First-principles data

- trigonal zirconium indium carbide (Zr2In2C) (P-3m1), (0001)-oriented surface: r²SCAN specific surface energy 0.76 J/m2
- tetragonal strontium palladium silicide (SrPd2Si2) (I4/mmm): r²SCAN density 6.40 g cm⁻³, formation energy ΔE_cp relative to the most competing phases -12 meV atom⁻¹, cohesive energy per atom 4.63 eV atom⁻¹, total DOS at the Fermi energy 0.54 per eV per atom
- B1 TaC, (100)-oriented surface, sites: 1: RPA, on RPBE's structures fluorine adsorption energy in the random phase approximation -1.38 eV
- Ti3(BO3)4 (R-3): r²SCAN+rVV10 volume per atom 9.9 Å³/atom
- trigonal Sc3CO2 (P-3m1): r²SCAN bulk modulus B 168 GPa
- orthorhombic iron cobalt silicide (FeCo2Si3) (P212121): r²SCAN density 6.69 g cm⁻³, formation energy ΔE_cp relative to the most competing phases 4 meV atom⁻¹, cohesive energy per atom 5.11 eV atom⁻¹, total DOS at the Fermi energy 0.18 per eV per atom
- monoclinic CuKSi10O21 (P2/c): r²SCAN+rVV10 ΔE_f -2.86 eV atom⁻¹
- TaSe2 (P-62c): r²SCAN+D4 (remark: the magnetic order is undecided) maximum local moment m_max 0.40 μ_B, magnetisation μ_0M 0.13 T, magnitude of the spin polarisation of the Fermi-level density of states 42 %, energy gain of the FM state over the most stable alternative spin configuration 1 meV per magnetic atom
- monoclinic aluminum tungsten oxide (AlWO4) (P21/c), (100)-oriented surface: r²SCAN+U specific surface energy 1.36 J/m2
- orthorhombic ordered In0.5Ga0.5S (Pmn21): r²SCAN bulk modulus B 27 GPa
- cubic barium bismuth magnesium oxide (Ba2BiMgO6) (Fm-3m): r²SCAN+rVV10 density 6.99 g cm⁻³, formation energy ΔE_cp relative to the most competing phases 68 meV atom⁻¹, cohesive energy per atom 4.85 eV atom⁻¹, total DOS at the Fermi energy 0.54 per eV per atom
- SrTeO4 (Pbcn): HSE calculated direct gap E_g^dir 4.39 eV, calculated E_g (with SOC) 4.38 eV
- cubic ZrOS: r²SCAN modulus of rigidity 58 GPa, E 154 GPa
- orthorhombic WSeS (Pnnm): vdW-DF3-opt2 volume per atom 19.2 Å³/atom
- triclinic tungsten oxide (W4O13) (P1): r²SCAN modulus of rigidity 39 GPa, E 104 GPa
- cubic Sr3AsI3 (I4132), (100)-oriented surface: r²SCAN specific surface energy 0.27 J/m2